Simulation summary

Compound & Symmetry & System & Method & Remark & Result \\
\hline
a-InGaO (In:Ga = 2:1) & - & Ga atom (neighbours O at 1.83, 1.85 and 1.90 Å; H at 1.58 Å; nearest metal Ga at 3.01 Å; 1.58 Å from the defect) at an O vacancy holding two H (charge 0; as two H on metals; the missing O was bonded to 2 In and 2 Ga; nearest metals Ga at 2.0 Å, Ga at 2.0 Å, In at 2.6 Å, In at 2.6 Å and Ga at 3.5 Å) & r²SCAN ΔSCF & not checked against measurements; a learned potential made the glass & E$_B$(Ga 2p) − ⟨E$_B$(Ga 2p, defect-free film)⟩ 0.25 eV \\
(101)-oriented α-cristobalite SiO$_2$ with 4.9 single surface silanol groups per square nanometer & - & etch step (*O)3SiF + HF(g) → (*O)2SiF2 + *OH (HF breaking the Si-O back bond; biaxially strained by +4%), lateral cell size: 1.76 nm² & transition-state theory on r²SCAN+rVV10 & this method missed its lab check on barriers; a higher saddle may lie on the way & log base 10 of the number of barrier crossings per second per open site from the gas at 250 °C and 1 Torr -4.9; log base 10 of the number of barrier crossings per second per open site from the gas at 600 °C and 1 Torr -1.9; log10 of the rate constant in s⁻¹ for passage from the adsorbed state through the TS at 25 °C -13.0; log10 of the rate constant in s⁻¹ for passage from the adsorbed state through the TS at 250 °C -2.0; log10 of the rate constant in s⁻¹ for passage from the adsorbed state through the TS at 600 °C 3.8 \\
SiH3SiH2 adsorbed on Si-terminated IrSi(011) (axes b < a < c) precovered with 8.9 Cl per nm² & - & 1.57 nm² cell & RPBE//rev-vdW-DF2 & the same calculation in rev-vdW-DF2 missed its lab check on clean surfaces & formation energy relative to SiH$_4$(g) and H$_2$(g) 0.18 eV \\
4H-SiC & - & Sc–C complex (Sc$_{Si}$–C$_{Si}$), 4H polytype, charge 0, spin 1/2, on the hexagonal site of Si and the quasi-cubic site of Si, about Cs symmetry, nucleus: Sc with 4 C at 2.10 to 2.23 Å, part of the defect, 3.0 Å from the atom with the most spin & DD-PBE0 on HSE06 geometries & not checked against measurements; the sign means little, as η is near 1 & ⁴⁵Sc quadrupolar coupling constant C$_Q$ 10.9 MHz \\
S_Mo in MoSi$_2$(110) (tetragonal, Mo/Si termination, site depth 4.6 Å) & - & optimized geometry has S off its nominal site & rev-vdW-DF2 & this method missed its lab check on pure metals & S_Mo defect formation energy with chemical potentials from gas-phase H$_2$S minus H$_2$ for S and the elemental solid for Mo 4.57 eV \\
single Al adatom at an A step (with a square microfacet) of Ir(111) & - & - & transition-state theory on r²SCAN+rVV10 & this method missed its lab check on barriers & per-path rate constant for hopping along the foot of the step at 25 °C 0.028 s⁻¹; per-path rate constant for hopping along the foot of the step at 100 °C 23 s⁻¹; per-path rate constant for hopping along the foot of the step at 250 °C 47000 s⁻¹; per-path rate constant for hopping along the foot of the step at 400 °C 3.2e+06 s⁻¹ \\
amorphous indium gallium zinc oxide with an atomic ratio of In:Ga:Zn = 3:2:1 & - & O atom (bonded to 2 In and 2 Zn; to 3 In and 2 Zn without the defect; 3.49 Å from the defect) at an O vacancy holding two H (charge +2; as one H on metal and a hydroxyl; the missing O was bonded to 2 In and 1 Ga; nearest metals In at 2.0 Å, In at 2.1 Å, Ga at 2.8 Å, Ga at 3.0 Å and Ga at 3.4 Å) & LAK on r²SCAN geometries & such values missed their lab check; a learned potential made the glass & NQCC C_Q for ¹⁷O -3.44 MHz \\
hexagonal GaN & - & P–Li complex (P$_{N}$–Li$_{Ga}$), charge +1, spin 1/2, about C1 symmetry, nucleus: N with 1 Li at 1.88 Å and 3 Ga at 1.89 to 1.91 Å, 2.94 Å from the atom with the most spin, mean of 2 alike & DD-PBE0 on HSE06 geometries & this charge is never the stable one & ¹⁴N isotropic hyperfine coupling constant 12.2 MHz; ¹⁴N dipolar HFCC A$_{dip}$ (A∥ = A$_{iso}$ + 2A_dip) 4.25 MHz; C$_Q$(¹⁴N) -1.70 MHz; net spin within the atom's Voronoi cell 0.083 electrons \\
hexagonal La$_2$O$_3$ & P$\bar{3}$m1 & Si dopant on a La site (Si$_{La}$), total magnetization (μB): 1 for q = 0, 0 for q = -1, metastable minimum for q = 0 & DFT-r2SCAN & one charge is never the lowest (negative U); the host also self-traps holes; such values missed their lab check & emission linewidth at 0 K for hole capture by the -1 charge state 0.53 eV \\
monoclinic HfO$_2$ & - & Ti–C complex (Ti$_{Hf}$–C$_{O}$), charge +1, spin 1/2, on the O site with 3 Hf at a mean 2.08 Å, about C1 symmetry, nucleus: Hf with 6 O at 2.04 to 2.24 Å and 1 C at 2.36 Å, 2.36 Å from the atom with the most spin & PBEsol on HSE06 geometries & hardly checked against measurements for such a metal; this charge is never the stable one; the isotropic part lacks core polarization & A$_{iso}$(¹⁷⁷Hf) 11.0 MHz; axial part (A∥ − A$_{iso}$)/2 of the ¹⁷⁷Hf hyperfine tensor 1.77 MHz \\
wurtzite AlN with Mg on 12.5% of the cation sites and Ge on 12.5% of the cation sites & - & stress-free, one quasi-random Al36Mg6Ge6N48 cell, lowest unconstrained path found for polarization reversal in 48 formula units & DFT-r2SCAN & not checked against measurements & polarization reversal barrier 77.8 meV per formula unit \\
a-InZnO (In:Zn = 1:1) & - & O atom (neighbours In at 2.04 Å (which has 5 O), In at 2.12 Å (5 O), In at 2.27 Å (6 O); 3.03 Å from the defect) at an O vacancy (charge +2; the missing O was bonded to 4 In; nearest metals In at 2.6 Å, In at 2.7 Å, In at 2.7 Å, In at 2.8 Å and Zn at 3.4 Å) & HSE06 ΔSCF on r²SCAN geometries & not checked against measurements; a learned potential made the glass; includes a lasting rearrangement of the glass; without the cell's charged background, about 0.2 eV higher per unit of positive charge & E$_B$(O 1s) − ⟨E$_B$(O 1s, defect-free film)⟩ 0.27 eV \\